DFT results

Crystal  Space group  System  Method  Remark  Result
Mn2Co5Pt  P4mm  -  PBEsol+DMFT  -  maximum dynamically screened moment of a d shell in the paramagnetic state 3.473 μ_B; largest instantaneous d-shell moment m_inst 3.652 μ_B
AgCoS2  P6_3/mmc  -  PBEsol+DMFT  -  maximum dynamically screened moment of a d shell in the paramagnetic state 0.046 μ_B; largest instantaneous d-shell moment m_inst 1.256 μ_B
Fe7Co2  P-3m1  -  PBEsol+DMFT  -  maximum dynamically screened moment of a d shell in the paramagnetic state 2.004 μ_B; largest instantaneous d-shell moment m_inst 2.449 μ_B
Co3Ni3Cu  Cm  -  PBEsol+DMFT  -  maximum dynamically screened moment of a d shell in the paramagnetic state 1.077 μ_B; largest instantaneous d-shell moment m_inst 1.682 μ_B; mass enhancement m*/m 2.578
VW8  I4/mmm  shear strain of +5.4% between the [100] and [001] directions  PBEsol+DMFT  -  maximum dynamically screened moment of a d shell in the paramagnetic state 0.067 μ_B; largest instantaneous d-shell moment m_inst 1.777 μ_B; mass enhancement m*/m 1.036
MoCr2C  Cmcm  -  PBEsol+DMFT  -  maximum dynamically screened moment of a d shell in the paramagnetic state 0.166 μ_B; largest instantaneous d-shell moment m_inst 1.900 μ_B; mass enhancement m*/m 1.217
Ca4Ni4Cd  C2/m  -  PBEsol+DMFT  -  maximum dynamically screened moment of a d shell in the paramagnetic state 0.064 μ_B; largest instantaneous d-shell moment m_inst 0.901 μ_B; mass enhancement m*/m 1.246
Y2CoCu  P4/mmm  -  PBEsol+DMFT  not the ground state  maximum dynamically screened moment of a d shell in the paramagnetic state 0.565 μ_B; largest instantaneous d-shell moment m_inst 1.519 μ_B; mass enhancement m*/m 1.714